DFT results

| compound | case | method | remark | core-level F 1s binding-energy shift (relative to F bonded to Ta in gaseous TaF5, a mean over 5 such atoms) [eV] | initial-state part of the F 1s shift (relative to F bonded to Ta in gaseous TaF5, a mean over 5 such atoms) [eV] | final-state (screening) part of the F 1s shift (relative to F bonded to Ta in gaseous TaF5, a mean over 5 such atoms) [eV] |
|---|---|---|---|---|---|---|
| non-crystalline HfO₂ carrying 6.7 OH per nm² of surface | F atom (bonded to Ta; one of 3 alike) of intact adsorbed TaF5, surface coverage 0.84 nm⁻² | r2SCAN ΔSCF on r2SCAN+rVV10 geometries | not checked against measurements; one small patch, and a learned potential made the glass | -3.39 | -2.08 | -1.31 |